Relaxed structures from a DFT study of a free-standing (101) film of 6 cation layers cut from rutile (P42/mnm) TiO2; 2×1 cell, with 5 HF taken up on each face per 50 Å² cell

They can include metastable forms, forms that only their symmetry keeps from distorting, and reference structures, such as a clean host or a free molecule. Many lattices were held, and may come from another functional. Learned potentials proposed many of the starting structures, and made any amorphous part.

A film (10 F, 10 H, 48 O and 24 Ti atoms), relaxed in r2SCAN+rVV10:
92
Lattice="9.1678 0 0 0 5.4515 0 0 0 32.7" pbc="T T F"
O 2.955 1.913 6.992
H 3.005 0.953 7.058
H 3.814 2.22 7.323
H 1.763 2.326 7.941
H 0.999 3.695 8.111
O 0.947 2.756 8.368
F 5.314 2.67 8.453
F 1.399 5.376 8.526
F 5.855 5.399 8.508
H 8.942 0.5 8.823
O 8.276 0.964 9.369
F 3.272 3.801 9.523
O 7.852 3.765 9.464
F 3.601 1.054 9.556
Ti 6.813 5.166 9.971
Ti 4.753 2.504 10.143
Ti 9.03 2.58 10.116
Ti 2.196 5.235 10.256
O 1.386 1.353 10.908
O 6.021 1.388 10.859
O 0.924 4.073 10.914
O 5.497 4.083 10.906
O 3.697 2.584 11.864
O 8.285 2.563 11.865
O 3.179 5.308 11.892
O 7.769 5.284 11.873
Ti 6.921 1.304 12.641
Ti 2.282 1.482 12.596
Ti 4.553 4.11 12.641
Ti 9.115 4.136 12.662
O 0.89 0.231 13.381
O 5.476 0.237 13.37
O 1.393 2.964 13.393
O 5.98 2.958 13.377
O 7.772 1.449 14.345
O 3.188 1.453 14.354
O 3.691 4.174 14.357
O 8.273 4.176 14.362
Ti 0.073 0.28 15.105
Ti 4.55 0.304 15.091
Ti 6.833 3.002 15.057
Ti 2.288 3.001 15.151
O 0.897 1.832 15.868
O 5.478 1.83 15.865
O 1.401 4.559 15.866
O 5.978 4.559 15.857
O 3.688 0.322 16.834
O 8.269 0.321 16.831
O 3.188 3.045 16.843
O 7.765 3.045 16.834
Ti 6.877 4.604 17.547
Ti 4.615 1.849 17.608
Ti 9.093 1.873 17.593
Ti 2.333 4.601 17.643
O 5.979 0.7 18.345
O 0.893 3.428 18.338
O 5.475 3.43 18.342
O 1.394 0.703 18.354
O 3.69 1.916 19.329
O 8.276 1.922 19.318
O 3.187 4.646 19.322
O 7.773 4.64 19.306
Ti 0.05 3.466 20.037
Ti 6.885 0.668 20.103
Ti 2.244 0.847 20.059
Ti 4.614 3.492 20.058
O 1.397 2.319 20.827
O 5.987 2.295 20.808
O 0.882 5.04 20.835
O 5.47 5.019 20.836
O 3.146 0.764 21.841
O 7.781 0.798 21.792
O 3.669 3.52 21.793
O 8.242 3.53 21.785
Ti 6.97 2.368 22.443
Ti 0.137 5.023 22.583
Ti 4.413 5.099 22.557
Ti 2.354 2.437 22.728
F 5.566 1.096 23.144
O 1.314 3.837 23.236
F 5.893 3.799 23.177
O 0.891 1.186 23.331
H 0.225 1.65 23.876
F 3.311 2.205 24.192
F 7.769 2.227 24.173
F 3.852 4.934 24.247
O 8.218 4.846 24.331
H 8.166 3.908 24.588
H 7.403 5.277 24.759
H 5.352 5.384 25.377
H 6.161 1.2 25.641
O 6.211 0.24 25.708

A film (10 F, 10 H, 48 O and 24 Ti atoms), relaxed in r2SCAN+rVV10:
92
Lattice="9.1678 0 0 0 5.4515 0 0 0 32.7" pbc="T T F"
H 7.595 0.943 7.04
O 7.548 1.904 6.984
H 8.408 2.207 7.317
H 6.355 2.314 7.936
H 5.587 3.68 8.103
F 0.737 2.658 8.446
O 5.538 2.743 8.364
F 1.286 5.387 8.503
F 5.99 5.362 8.518
H 4.366 0.491 8.817
O 3.702 0.953 9.368
F 8.194 1.04 9.55
O 3.279 3.753 9.461
F 7.864 3.788 9.52
Ti 2.241 5.154 9.969
Ti 0.177 2.488 10.136
Ti 4.457 2.568 10.116
Ti 6.786 5.223 10.248
O 5.979 1.34 10.903
O 1.445 1.377 10.854
O 0.922 4.07 10.9
O 5.516 4.062 10.911
O 3.709 2.552 11.862
O 8.291 2.569 11.859
O 3.193 5.275 11.873
O 7.772 5.294 11.885
Ti 2.351 1.309 12.638
Ti 6.88 1.451 12.597
Ti 9.153 4.088 12.63
Ti 4.541 4.137 12.66
O 0.901 0.227 13.364
O 5.482 0.217 13.381
O 1.405 2.95 13.377
O 5.986 2.949 13.385
O 3.196 1.437 14.342
O 8.282 4.164 14.349
O 7.78 1.441 14.35
O 3.697 4.163 14.36
Ti 0.022 0.271 15.089
Ti 4.623 0.277 15.105
Ti 2.244 3.01 15.083
Ti 6.898 2.979 15.11
O 0.901 1.817 15.858
O 5.487 1.823 15.864
O 1.399 4.546 15.856
O 5.986 4.546 15.861
O 3.692 0.315 16.83
O 8.274 0.308 16.824
O 3.193 3.037 16.833
O 7.779 3.037 16.828
Ti 9.15 1.826 17.587
Ti 4.572 1.88 17.582
Ti 2.35 4.586 17.612
Ti 6.87 4.587 17.589
O 1.396 0.69 18.344
O 5.976 0.687 18.341
O 0.904 3.41 18.344
O 5.484 3.413 18.346
O 3.675 1.916 19.311
O 8.265 1.914 19.299
O 3.194 4.64 19.311
O 7.776 4.634 19.306
Ti 0.023 3.434 20.008
Ti 6.836 0.697 20.081
Ti 2.281 0.822 20.061
Ti 4.605 3.477 20.091
O 5.963 2.266 20.822
O 0.9 5.012 20.807
O 5.487 4.993 20.833
O 1.364 2.274 20.855
O 3.208 0.767 21.785
O 7.811 0.813 21.76
O 3.662 3.516 21.791
O 8.227 3.535 21.788
Ti 7.008 2.347 22.476
Ti 0.135 5.053 22.505
Ti 4.417 5.105 22.561
Ti 2.266 2.459 22.703
F 5.594 1.044 23.174
F 5.914 3.817 23.193
O 0.966 1.091 23.347
O 1.277 3.851 23.253
F 3.23 2.153 24.165
F 7.664 2.205 24.191
F 3.768 4.896 24.22
H 1.213 0.835 24.325
H 7.317 4.525 24.319
O 8.123 5.066 24.316
H 7.85 0.541 24.493
H 2.52 0.029 25.435
O 1.608 0.281 25.66
H 1.132 4.895 25.716

A film (10 F, 10 H, 48 O and 24 Ti atoms), relaxed in r2SCAN+rVV10:
92
Lattice="9.1678 0 0 0 5.4515 0 0 0 32.8" pbc="T T F"
H 7.998 2.632 7.016
O 7.546 1.783 7.081
H 6.632 2.012 7.322
H 1.616 1.928 8.23
H 1.422 3.503 8.22
H 7.985 1.268 8.423
O 0.989 2.648 8.398
F 5.417 2.689 8.534
F 1.524 5.334 8.548
F 5.939 5.431 8.591
O 8.217 1.032 9.409
O 7.902 3.735 9.496
F 3.564 1.116 9.56
F 3.299 3.803 9.592
Ti 6.909 5.12 10.05
Ti 4.758 2.489 10.19
Ti 9.034 2.52 10.253
Ti 2.174 5.24 10.276
O 1.37 1.34 10.972
O 5.962 1.369 10.966
O 0.946 4.064 10.968
O 5.525 4.069 10.971
O 3.688 2.601 11.921
O 8.273 2.579 11.942
O 3.212 5.331 11.929
O 7.811 5.316 11.894
Ti 6.883 1.307 12.694
Ti 2.334 1.474 12.667
Ti 4.563 4.133 12.658
Ti 9.156 4.164 12.728
O 0.908 0.23 13.445
O 5.498 0.22 13.443
O 5.977 2.948 13.437
O 1.396 2.962 13.447
O 3.196 1.453 14.407
O 7.777 1.451 14.406
O 3.687 4.177 14.405
O 8.269 4.185 14.403
Ti 6.846 2.994 15.103
Ti 0.061 0.287 15.169
Ti 4.547 0.268 15.172
Ti 2.286 3.018 15.195
O 0.902 1.828 15.924
O 5.481 1.826 15.922
O 1.394 4.552 15.925
O 5.975 4.552 15.918
O 3.687 0.322 16.89
O 8.268 0.321 16.886
O 3.195 3.048 16.893
O 7.776 3.048 16.886
Ti 4.619 1.884 17.639
Ti 9.106 1.862 17.644
Ti 6.875 4.586 17.612
Ti 2.331 4.604 17.711
O 1.393 0.697 18.406
O 5.973 0.696 18.402
O 0.902 3.416 18.41
O 5.482 3.424 18.407
O 3.672 1.928 19.37
O 8.262 1.922 19.362
O 7.774 4.639 19.363
O 3.192 4.651 19.377
Ti 6.839 0.675 20.142
Ti 2.278 0.844 20.115
Ti 0.015 3.445 20.08
Ti 4.608 3.463 20.156
O 1.358 2.284 20.921
O 5.96 2.271 20.881
O 0.897 5.019 20.871
O 5.485 4.997 20.894
O 3.204 0.776 21.845
O 7.809 0.818 21.821
O 8.224 3.542 21.849
O 3.657 3.522 21.851
Ti 7.001 2.35 22.533
Ti 0.136 5.06 22.569
Ti 4.41 5.112 22.618
Ti 2.264 2.465 22.767
F 5.59 1.05 23.232
F 5.91 3.822 23.251
O 1.274 3.856 23.319
O 0.965 1.097 23.413
F 3.231 2.159 24.227
F 7.659 2.209 24.248
F 3.765 4.903 24.278
H 1.211 0.842 24.391
H 7.309 4.534 24.373
O 8.117 5.072 24.376
H 7.845 0.548 24.552
H 2.521 0.037 25.497
O 1.61 0.29 25.725
H 1.134 4.904 25.784
